1. BaSe<sub>2</sub>O<sub>5</sub> (space group C2/c): r²SCAN+rVV10 CB effective mass m<sub>e</sub>* at 3° from the a* direction 0.64 m₀, electron effective mass along the b axis 1.2 m₀, electron effective mass in a direction tilted 3 degrees from the c axis 7.6 m₀
2. Na<sub>2</sub>Se·5H<sub>2</sub>O (space group Cmcm): r²SCAN+rVV10 conduction-band effective mass along a 0.36 m₀, electron effective mass along the c axis 0.39 m₀, electron effective mass along the b axis 0.47 m₀
3. Tl<sub>2</sub>PbCeS<sub>4</sub> (space group P2/m): r²SCAN+rVV10 electron effective mass along the b axis 5.8 m₀, effective mass of electrons in the [101] direction 17 m₀
4. BaLa<sub>2</sub>MnS<sub>5</sub> (space group I4/mcm): r²SCAN electron effective mass in the ab plane 0.50 m₀, electron effective mass along the c axis 1.1 m₀
5. RbTiI<sub>3</sub> (space group C2/m): r²SCAN+U+rVV10 electron effective mass in a direction tilted 13 degrees from the c axis 24 m₀, CB effective mass m<sub>e</sub>* at 13° from the a* direction 36 m₀, electron effective mass along the b axis 46 m₀
6. Ba<sub>3</sub>PbZr<sub>2</sub>O<sub>9</sub> (space group P-3m1): r²SCAN electron effective mass in the ab plane 0.74 m₀, electron effective mass along the c axis 0.77 m₀
7. Ra2NdCu2NbO8 (space group P4/mmm): r²SCAN electron effective mass in the ab plane 0.66 m₀, electron effective mass along the c axis 7.0 m₀
8. Rb<sub>2</sub>Cr<sub>2</sub>O<sub>7</sub> (space group C2/c): r²SCAN electron effective mass m<sub>e</sub>* at 28° from the (001) normal 13 m₀, effective mass of electrons in the [10−1] direction 18 m₀, electron effective mass along the b axis 29 m₀
9. C<sub>8</sub>H<sub>14</sub>N<sub>4</sub>O<sub>4</sub> (space group P-1): r²SCAN+rVV10 electron effective mass in a direction tilted 4 degrees from the c axis 2.4 m₀, m<sub>e</sub>* at 9° from a 6.7 m₀, m<sub>e</sub>* (⊥ ac) 44 m₀
10. InSbO3 (space group R-3): r²SCAN+rVV10 electron effective mass in the ab plane 1.1 m₀, electron effective mass along the c axis 2.3 m₀
11. C14H12Cl2CuN4S2 (space group P21): r²SCAN+rVV10 m<sub>e</sub>* at 9° from [10−1] 44 m₀
12. C<sub>10</sub>H<sub>8</sub>CoN<sub>8</sub>O<sub>2</sub> (space group P-1): r²SCAN+rVV10 m<sub>e</sub>* at 21° from [1−1−1] 1.8 m₀, m<sub>e</sub>* at 13° from [01−1] 5.0 m₀, m<sub>e</sub>* at 18° from [110] 26 m₀
13. Zr<sub>3</sub>TeI<sub>7</sub> (space group P3m1): r²SCAN+rVV10 electron effective mass in the ab plane 4.5 m₀, electron effective mass along the c axis 3.5 m₀
14. Cs<sub>2</sub>P<sub>3</sub>Se<sub>6</sub> (space group P2<sub>1</sub>/c): r²SCAN+rVV10 electron effective mass m<sub>e</sub>* at 13° from the (001) normal 1.2 m₀, electron mass transverse to that direction 0.43 m₀
15. Cs<sub>2</sub>BaNpO<sub>5</sub> (space group Immm): r²SCAN conduction-band effective mass along a 1.8 m₀, electron effective mass along the b axis 5.0 m₀
16. CaMg<sub>2</sub>BiAs (space group P3m1): r²SCAN+rVV10 electron effective mass in the ab plane 0.27 m₀, electron effective mass along the c axis 2.3 m₀